Simulation summary

With r2SCAN, we obtain for Sc₃Rh₂In₃ [P6̄2m] a computed bandgap of 0.0 eV.